PBEsol ΔSCF on r2SCAN+rVV10 geometries predicts that a surface Co atom (bonded to 7 Si, and to I of the adsorbate; 0.5 Å below the adsorbate-free surface's top heavy atom) beside reacted HfI4 (split into HfI3 (on Co and Si) and I (on Co and Si)) on pristine CoSi2(111) terminated by a complete Si–Co–Si triple layer (coverage 0.91 × 10¹⁴ cm⁻²) (remark: its lab check passed, but had no case like this; its calibration, in a metal, may not carry over; other products may be lower) has a binding energy of the Co 2p3/2 photoemission line (zero at the Fermi level, calibrated using one measured line) of 778.37 eV.

r2SCAN meta-GGA gives a Zn atom (bonded to 4 O; 2.52 Å from the defect) at interstitial H (charge +1; as a hydroxyl; nearest metals Zn at 2.3 Å, Ga at 2.4 Å, Zn at 2.5 Å, Ga at 2.7 Å and Ga at 3.2 Å) in amorphous Ga-Zn-O with Ga:Zn = 2:1 (remark: not checked against measurements; a learned potential made the glass; includes a lasting rearrangement of the glass; without the cell's charged background, about 0.2 eV higher per unit of positive charge; with the core hole its sign may differ) an initial-state chemical shift of the Zn 1s binding energy from its mean in the defect-free film of 0.22 eV and a Zn 1s BE shift (initial state only, same atom, defective minus pristine) of -0.10 eV.

DD-r2SCAN predicts that a complex of Nb substituting for Sn and In substituting for Sn in rutile tin(IV) oxide in #136 (global-minimum configuration found for each charge state) (remark: not checked against measurements) has a (1+/0) CTL above the VBM of 0.86 eV, a pressure coefficient of the energy separation from the VBM up to the (+1/0) level of -7 meV/GPa and a pressure coefficient of the depth of the (+1/0) charge transition level below the conduction band edge of 60 meV/GPa.

r2SCAN meta-GGA predicts that an O atom (bonded to 3 Ga; 3.00 Å from the defect) at an O vacancy (charge 0; the missing O was bonded to 1 In and 2 Ga; nearest metals In at 1.8 Å, Ga at 1.8 Å, Ga at 3.0 Å, Ga at 3.1 Å and Ga at 3.5 Å) in amorphous In-Ga-O with In:Ga = 1:5 (remark: not checked against measurements; a learned potential made the glass; with the core hole its sign may differ) has an initial-state chemical shift of the O 1s binding energy from its mean in the defect-free film of 0.03 eV and an O 1s BE shift (initial state only, same atom, defective minus pristine) of 0.03 eV.

HSE06 ΔSCF on r2SCAN+rVV10 geometries predicts that a Cl atom (in Cl3Si; bonded to Si; Cl-Si 2.02 Å; one of 2 alike) of the adsorbed product of the step Si2Cl6 → SiCl3* + SiCl3* (SiCl3 = trichlorosilyl) on bare AlN(10-10) (coverage 1.08 per nm²) (remark: its lab check passed, but had no case like this; the product may have lower forms) has a binding energy Eb of the chlorine 2p3/2 level with respect to the vacuum level of the surface without adsorbates (calibrated to one measured line) of 205.10 eV.

r2SCAN+rVV10 predicts that the SrO-terminated (001) surface of tetragonal SrTiO3, bare before adsorbing 9.9 HF per nm² (1.21 nm² surface cell) (remark: a rebuilt layer, which a real surface needn't reach) has a mean Bader charge of lifted surface O bonded to 2 H from the added atoms, before modification of -1.39 e, an average Bader charge after modification on lifted surface O bonded to 2 added H of -1.27 e, an average pre-modification O–Sr bond distance over the unbroken backbonds of lifted surface O coordinated to 2 added H of 2.755 Å and an average post-modification O–Sr bond distance over the unbroken backbonds of lifted surface O coordinated to 2 added H of 2.688 Å.

HSE06 hybrid DFT gives Pd on Zr's site in monoclinic ZrO2 in P21/c (net spin 1 μB at charge -1 and 0 μB at charge -2, in a metastable form at charge -1) (remark: the carrier changes its orbital on the way; the host also self-traps holes; from an extrapolated curve; such barriers missed their lab check, and real ones can be far lower) a classical barrier for hole capture at charge state -2 (configuration-coordinate diagram) of 0.21 eV.

LAK on r2SCAN geometries gives an O atom (bonded to 3 In and 1 Ga; 2.42 Å from the defect) at interstitial H (charge -1; as H on metal; nearest metals In at 1.9 Å, In at 2.1 Å, Ga at 2.3 Å, Ga at 2.6 Å and In at 2.8 Å) in non-crystalline In–Ga–Zn oxide with [In]:[Ga]:[Zn] = 10:1:1 (remark: such values missed their lab check; a learned potential made the glass; usually not the lowest form at this charge) a ¹⁷O NMR quadrupolar coupling parameter C_Q of -3.74 MHz.

RPBE on rescaled r2SCAN geometries predicts that F at an interstitial site in ZrSi2 (zirconium disilicide) in #63 (HF and H2 partial pressures of 1 bar each, compound formation neglected) (remark: not checked against measurements) has a common logarithm of the equilibrium F-to-host atom ratio in solid solution at 100 °C of -36.7, a common logarithm of the equilibrium F-to-host atom ratio in solid solution at 400 °C of -22.5 and a common logarithm of the equilibrium F-to-host atom ratio in solid solution at 800 °C of -15.8.

LAK on r2SCAN geometries gives an In atom (neighbours O at 2.06, 2.12, 2.15 and 2.16 Å; nearest metal Zn at 2.82 Å; 2.1 Å from the defect) at an O vacancy with one H 3.0 Å away (charge 0; as H on metal; the missing O was bonded to 1 In, 1 Ga and 1 Zn; the metals nearest to the vacant site are Zn at 1.7 Å, In at 2.1 Å, Ga at 2.5 Å, Zn at 3.2 Å and Zn at 3.5 Å) in InGaZnO4 (amorphous, quench rate = 270 K/ps) (remark: not checked against measurements; a learned potential made the glass; the isotropic part lacks core polarization; this form is never the stable one in HSE06) a ¹¹⁵In hyperfine tensor average (Axx + Ayy + Azz)/3 of 999 MHz, a weakest principal hyperfine coupling to the indium-115 nucleus of 930 MHz, a ¹¹⁵In HFCC (intermediate-magnitude principal component) of 943 MHz and a largest-magnitude principal value of the ¹¹⁵In hyperfine tensor of 1124 MHz.

r2SCAN on HSE06 geometries gives a complex of W substituting for Hf and S substituting for O in m-hafnium(IV) oxide (charge +1, spin 1/2, on the O site with 4 Hf at a mean 2.20 Å, about C1 symmetry, nucleus: O with 1 W at 1.95 Å and 2 Hf at 2.10 Å, 1.95 Å from the atom with the most spin) (remark: in a test radical the isotropic part was over 25% off the all-electron value) a ¹⁷O Fermi contact term of -2.87 MHz and an A_dip(¹⁷O) (A∥ = A_iso + 2A_dip) of -5.15 MHz.

HSE06 hybrid DFT predicts that Mn on Ga's site next to interstitial F in wurtzite GaN in P63mc (charge +1, spin 1, about Cs symmetry, nucleus: Ga with 4 N at 1.93 to 1.98 Å, 3.23 Å from the atom with the most spin, mean of 2 alike) (remark: may be spin-contaminated; the isotropic part lacks core polarization) has a smallest-magnitude principal value of the ⁶⁹Ga hyperfine tensor of 35.2 MHz, a middle principal value of A(⁶⁹Ga) by magnitude of 36.1 MHz and a ⁶⁹Ga principal hyperfine coupling constant (largest in magnitude) of 38.3 MHz.

binary-encounter-Bethe (BEB) theory on G0W0 levels//ωB97X-D3(BJ) gives gaseous Zr(NH2)3(NMe2) (name: triamido(dimethylamido)zirconium) (remark: not checked against measurements) an electron-impact TICS at 70 eV of 23.1 Å², an electron-impact TICS at 100 eV of 22.4 Å², an electron-impact TICS at 200 eV of 17.8 Å², an electron-impact TICS at 500 eV of 10.4 Å² and an electron-impact TICS at 1000 eV of 6.32 Å².

r2SCAN+rVV10 predicts that α-quartz SiO2(0001) with 9.7 F per nm², after replacing 2.8 O per nm² by 2 F each (1.44 nm² cell) (remark: from a provisional projection) has an initial-state average ICOHP of the back bonds to O left unbroken, for surface Si that gains 1 added F neighbours of -9.15 eV and a ⟨ICOHP⟩ of intact Si–O backbonds, after modification, surface Si with 1 added F of -9.29 eV.

r2SCAN with HSE06 band edges gives Mn on Zr's site in HfZrO4 in P-1 (an ordered alloy, in the growth that favours it most, with chemical potentials relative to the elements of -4 eV for Mn and -9.04 eV for Zr) (remark: not checked against measurements) a formation energy (charge +1, Fermi level at VBM) of 0.77 eV, a formation energy (charge 0, Fermi level at VBM) of 1.40 eV, a formation energy (charge -1, Fermi level at VBM) of 3.76 eV, a formation energy (charge -2, Fermi level at VBM) of 6.77 eV and a formation energy with the Fermi level at midgap of 1.07 eV.

r2SCAN meta-GGA predicts that an H atom (of a hydroxyl; nearest O at 0.966 and 2.50 Å; its O has Ga at 1.87 Å (which has 4 O), Zn at 2.00 Å (4 O)) at interstitial H (charge +1; as a hydroxyl; nearest metals Ga at 2.4 Å, Zn at 2.6 Å, Ga at 3.2 Å, Zn at 3.4 Å and Zn at 3.6 Å) in amorphous Ga-Zn-O with Ga:Zn = 1:1 (remark: such values missed their lab check, which had only other elements; a learned potential made the glass; includes a lasting rearrangement of the glass) has a NQCC C_Q for ²H of 0.301 MHz and an EFG asymmetry parameter η of 0.06.